According to r2SCAN+rVV10, PtAu2Sb6 (P-31m) has a Pt 5d orbital occupancy per atom of 9.0, a barycentre of the filled part of the Pt 5d band referenced to the Fermi energy of -3.95 eV, an Au 5d orbital occupancy per atom of 9.5, a barycentre of the filled part of the Au 5d band referenced to the Fermi energy of -5.62 eV, a Sb 5s orbital occupancy per atom of 1.8 and a barycentre of the filled part of the Sb 5s band referenced to the Fermi energy of -9.49 eV. According to r2SCAN+rVV10, Tl3CeSb2Te6 (C2/m) has a Tl 6s orbital occupancy per atom of 1.9, a VBM-referenced center of mass of the occupied Tl 6s partial DOS of -5.17 eV, a Tl 6p orbital occupancy per atom of 1.1, a Ce 5d orbital occupancy per atom of 1.8, a Ce 4f orbital occupancy per atom of 1.2 and a VBM-referenced center of mass of the occupied Ce 4f partial DOS of -0.12 eV. According to r2SCAN, Er2CdS4 (Fd-3m) has an Er 5d orbital occupancy per atom of 1.8, a Cd 4d orbital occupancy per atom of 10, a VBM-referenced center of mass of the occupied Cd 4d partial DOS of -7.57 eV, a S 3p orbital occupancy per atom of 4.9 and a VBM-referenced center of mass of the occupied S 3p partial DOS of -1.74 eV. At the r2SCAN+rVV10 level, KGdS2 (R-3m) shows a K 3p orbital occupancy per atom of 6.0, a VBM-referenced center of mass of the occupied K 3p partial DOS of -12.66 eV, a Gd 5d orbital occupancy per atom of 1.8, a Gd 4f orbital occupancy per atom of 7.1, a VBM-referenced center of mass of the occupied Gd 4f partial DOS of -3.74 eV and a S 3p orbital occupancy per atom of 4.9. According to r2SCAN, Y4SiN3 (P6_3/mmc) has an Y 4d orbital occupancy per atom of 1.6, a barycentre of the filled part of the Y 4d band referenced to the Fermi energy of -3.09 eV, a Si 3p orbital occupancy per atom of 2.9, a barycentre of the filled part of the Si 3p band referenced to the Fermi energy of -1.99 eV, a N 2p orbital occupancy per atom of 4.2 and a barycentre of the filled part of the N 2p band referenced to the Fermi energy of -3.36 eV. At the r2SCAN level, Ta5W (Cmmm) shows a Ta 5d orbital occupancy per atom of 4.0, a barycentre of the filled part of the Ta 5d band referenced to the Fermi energy of -1.85 eV, a W 5d orbital occupancy per atom of 5.0 and a barycentre of the filled part of the W 5d band referenced to the Fermi energy of -1.97 eV. According to r2SCAN+rVV10, C6H10Cl6O2 (P2_1/c) has a Cl 3p orbital occupancy per atom of 5.1 and a VBM-referenced center of mass of the occupied Cl 3p partial DOS of -3.09 eV. According to r2SCAN, Ca2Rh2ZnSn3 (Cm) has a Sn 5p orbital occupancy per atom of 3.1 and a barycentre of the filled part of the Sn 5p band referenced to the Fermi energy of -2.94 eV. At the r2SCAN level, Ti3TaCo2 (P4/mmm) shows a Ti 3d orbital occupancy per atom of 2.9, a barycentre of the filled part of the Ti 3d band referenced to the Fermi energy of -2.03 eV, a Ta 5d orbital occupancy per atom of 4.2, a barycentre of the filled part of the Ta 5d band referenced to the Fermi energy of -1.88 eV, a Co 3d orbital occupancy per atom of 7.8 and a barycentre of the filled part of the Co 3d band referenced to the Fermi energy of -2.59 eV. At the r2SCAN level, Y2Ni3AlSi4 (P-4m2) shows an Y 4d orbital occupancy per atom of 2.3, a barycentre of the filled part of the Y 4d band referenced to the Fermi energy of -3.05 eV, a Ni 3d orbital occupancy per atom of 8.9, a barycentre of the filled part of the Ni 3d band referenced to the Fermi energy of -2.52 eV, an Al 3p orbital occupancy per atom of 2.3 and a barycentre of the filled part of the Al 3p band referenced to the Fermi energy of -4.73 eV. According to r2SCAN, Sc2Co2Sn (C2/c) has a Sn 5p orbital occupancy per atom of 3.3 and a barycentre of the filled part of the Sn 5p band referenced to the Fermi energy of -3.19 eV. According to r2SCAN, Sm3Co4Sn13 (Pm-3n) has a Sm 5d orbital occupancy per atom of 2.3, a barycentre of the filled part of the Sm 5d band referenced to the Fermi energy of -2.85 eV, a Co 3d orbital occupancy per atom of 8.1, a barycentre of the filled part of the Co 3d band referenced to the Fermi energy of -1.68 eV, a Sn 5s orbital occupancy per atom of 1.5 and a barycentre of the filled part of the Sn 5s band referenced to the Fermi energy of -7.31 eV. At the r2SCAN level, Nb2ZnC (P6_3/mmc) shows a Nb 4d orbital occupancy per atom of 4.2, a barycentre of the filled part of the Nb 4d band referenced to the Fermi energy of -2.83 eV, a Zn 3d orbital occupancy per atom of 9.9, a barycentre of the filled part of the Zn 3d band referenced to the Fermi energy of -6.83 eV, a C 2p orbital occupancy per atom of 3.2 and a barycentre of the filled part of the C 2p band referenced to the Fermi energy of -4.53 eV. According to r2SCAN, Zr2NbAl2 (P4/mbm) has a Zr 4d orbital occupancy per atom of 3.1, a barycentre of the filled part of the Zr 4d band referenced to the Fermi energy of -1.39 eV, a Nb 4d orbital occupancy per atom of 4.1, a barycentre of the filled part of the Nb 4d band referenced to the Fermi energy of -1.24 eV, an Al 3p orbital occupancy per atom of 2.3 and a barycentre of the filled part of the Al 3p band referenced to the Fermi energy of -1.94 eV. According to r2SCAN+rVV10, C15H14CuIN6O2 (P-1) has a Cu 3d orbital occupancy per atom of 9.8, a VBM-referenced center of mass of the occupied Cu 3d partial DOS of -0.91 eV, a C 2p orbital occupancy per atom of 2.6, a VBM-referenced center of mass of the occupied C 2p partial DOS of -6.24 eV, an O 2p orbital occupancy per atom of 3.8 and a VBM-referenced center of mass of the occupied O 2p partial DOS of -5.97 eV. According to r2SCAN+rVV10, NbSbTe4 (Cmc2_1) has a Nb 4d orbital occupancy per atom of 4.3, a barycentre of the filled part of the Nb 4d band referenced to the Fermi energy of -3.01 eV, a Sb 5s orbital occupancy per atom of 1.8, a barycentre of the filled part of the Sb 5s band referenced to the Fermi energy of -9.73 eV, a Sb 5p orbital occupancy per atom of 3.0 and a Te 5s orbital occupancy per atom of 1.9. At the r2SCAN level, Ni3Pd3Ge2Si (P-62m) shows a Ni 3d orbital occupancy per atom of 8.9, a barycentre of the filled part of the Ni 3d band referenced to the Fermi energy of -1.96 eV, a Pd 4d orbital occupancy per atom of 9.3, a barycentre of the filled part of the Pd 4d band referenced to the Fermi energy of -3.62 eV, a Ge 4s orbital occupancy per atom of 1.4 and a barycentre of the filled part of the Ge 4s band referenced to the Fermi energy of -9.62 eV. According to r2SCAN, Ba2PdH2S10O34 (P-1) has a Ba 5p orbital occupancy per atom of 6.0, a VBM-referenced center of mass of the occupied Ba 5p partial DOS of -10.73 eV, a Pd 4d orbital occupancy per atom of 8.5, a VBM-referenced center of mass of the occupied Pd 4d partial DOS of -1.15 eV, a H 1s orbital occupancy per atom of 0.3 and a VBM-referenced center of mass of the occupied H 1s partial DOS of -9.61 eV. According to r2SCAN, TiNi2Rh (P4/mmm) has a Ti 3d orbital occupancy per atom of 2.9, a barycentre of the filled part of the Ti 3d band referenced to the Fermi energy of -2.74 eV, a Ni 3d orbital occupancy per atom of 8.8, a barycentre of the filled part of the Ni 3d band referenced to the Fermi energy of -2.10 eV, a Rh 4d orbital occupancy per atom of 8.4 and a barycentre of the filled part of the Rh 4d band referenced to the Fermi energy of -3.18 eV. At the r2SCAN level, K2AcRhO5 (Immm) shows a K 3p orbital occupancy per atom of 5.9, a barycentre of the filled part of the K 3p band referenced to the Fermi energy of -12.87 eV, a Rh 4d orbital occupancy per atom of 6.7, a barycentre of the filled part of the Rh 4d band referenced to the Fermi energy of -4.39 eV, an Ac 6d orbital occupancy per atom of 1.0 and a barycentre of the filled part of the Ac 6d band referenced to the Fermi energy of -2.88 eV. At the r2SCAN level, LaAu3F12 (R-3c) shows a La 5d orbital occupancy per atom of 0.8, a VBM-referenced center of mass of the occupied La 5d partial DOS of -3.86 eV, a La 4f orbital occupancy per atom of 0.2, a VBM-referenced center of mass of the occupied La 4f partial DOS of -2.93 eV, an Au 5d orbital occupancy per atom of 8.6 and a VBM-referenced center of mass of the occupied Au 5d partial DOS of -2.68 eV. According to r2SCAN+rVV10, Na3Tl3GeI8 (R-3m) has an I 5p orbital occupancy per atom of 5.4 and a VBM-referenced center of mass of the occupied I 5p partial DOS of -1.69 eV. At the r2SCAN level, SrPd2Ga3 (Cmcm) shows a Pd 4d orbital occupancy per atom of 9.3, a barycentre of the filled part of the Pd 4d band referenced to the Fermi energy of -3.63 eV, a Ga 4s orbital occupancy per atom of 1.2, a barycentre of the filled part of the Ga 4s band referenced to the Fermi energy of -6.72 eV, a Ga 4p orbital occupancy per atom of 2.3 and a barycentre of the filled part of the Ga 4p band referenced to the Fermi energy of -3.13 eV. At the r2SCAN+rVV10 level, C16H6O10Ti2 (I4_122) shows a Ti 3d orbital occupancy per atom of 1.9, a VBM-referenced center of mass of the occupied Ti 3d partial DOS of -3.47 eV, a H 1s orbital occupancy per atom of 0.7, a VBM-referenced center of mass of the occupied H 1s partial DOS of -5.39 eV, a C 2p orbital occupancy per atom of 2.5 and a VBM-referenced center of mass of the occupied C 2p partial DOS of -4.71 eV. At the r2SCAN+U level, InVBr2F (P4/mmm) shows an In 5s orbital occupancy per atom of 1.9, a VBM-referenced center of mass of the occupied In 5s partial DOS of -3.03 eV, an In 5p orbital occupancy per atom of 0.7, a VBM-referenced center of mass of the occupied In 5p partial DOS of -3.72 eV, a V 3d orbital occupancy per atom of 3.5 and a VBM-referenced center of mass of the occupied V 3d partial DOS of -0.90 eV. At the r2SCAN+U level, Ca2FeO3Cl (P4/nmm) shows a Fe 3d orbital occupancy per atom of 5.7, a VBM-referenced center of mass of the occupied Fe 3d partial DOS of -5.31 eV, an O 2p orbital occupancy per atom of 5.3, a VBM-referenced center of mass of the occupied O 2p partial DOS of -2.54 eV, a Cl 3p orbital occupancy per atom of 5.7 and a VBM-referenced center of mass of the occupied Cl 3p partial DOS of -2.98 eV. At the r2SCAN+U+rVV10 level, MnGe2F6 (C2/c) shows a F 2p orbital occupancy per atom of 5.6 and a VBM-referenced center of mass of the occupied F 2p partial DOS of -4.25 eV. At the r2SCAN+U level, NbVO4 (P21/c) shows a Nb 4d orbital occupancy per atom of 2.5, a VBM-referenced center of mass of the occupied Nb 4d partial DOS of -5.37 eV, a V 3d orbital occupancy per atom of 3.1, a VBM-referenced center of mass of the occupied V 3d partial DOS of -2.35 eV, an O 2p orbital occupancy per atom of 4.9 and a VBM-referenced center of mass of the occupied O 2p partial DOS of -4.17 eV. According to r2SCAN, La8Co3Pt (P1) has a La 5d orbital occupancy per atom of 2.3, a barycentre of the filled part of the La 5d band referenced to the Fermi energy of -1.55 eV, a La 4f orbital occupancy per atom of 0.2, a barycentre of the filled part of the La 4f band referenced to the Fermi energy of -1.46 eV, a Co 3d orbital occupancy per atom of 7.9 and a barycentre of the filled part of the Co 3d band referenced to the Fermi energy of -1.70 eV. According to r2SCAN+rVV10, Cs5AuPoO2 (P4/mmm) has an O 2p orbital occupancy per atom of 5.3 and a VBM-referenced center of mass of the occupied O 2p partial DOS of -1.83 eV. According to r2SCAN+rVV10, Ga2AsSe4 (P4/nnc) has a Ga 4s orbital occupancy per atom of 1.0, a VBM-referenced center of mass of the occupied Ga 4s partial DOS of -7.05 eV, a Ga 4p orbital occupancy per atom of 1.7, an As 4s orbital occupancy per atom of 1.9, a VBM-referenced center of mass of the occupied As 4s partial DOS of -9.89 eV and an As 4p orbital occupancy per atom of 2.8. At the r2SCAN level, MgHf2Ag (P4mm) shows a Hf 5d orbital occupancy per atom of 3.1, a barycentre of the filled part of the Hf 5d band referenced to the Fermi energy of -1.79 eV, an Ag 4d orbital occupancy per atom of 9.8 and a barycentre of the filled part of the Ag 4d band referenced to the Fermi energy of -5.46 eV.